Simulation summary

We ran ωB97X-D3(BJ) on gaseous Zr(OMe)4(PH3)⁻ (doublet, anion of: tetramethoxo(phosphine)zirconium) (remark: the ion is at best metastable) and found that its shortest distance from the central zirconium atom to a ligand oxygen atom is 2.010 Å, its longest center-to-ligand Zr–O distance is 2.036 Å, its internuclear separation R(Zr–P) is 2.693 Å, its minimum bond angle θ(O–Zr–O) is 92 deg, its θ_max(O–Zr–O) is 163 deg and its smallest oxygen–zirconium–phosphorus angle is 81 deg.